Calculated properties

Within HSE, the (110) surface plane of Mo₈Ti in I4/mmm (13.3 Å film) (remark: doubtful) is found to have a density of states within about 0.2 eV of the Fermi level of 0.543 states/eV per atom.

Within GGA-PBEsol, the (010) surface plane of AuAsTe in Cm (8.0 Å film) is found to have a density of states within about 0.2 eV of the Fermi level of 0.353 states/eV per atom.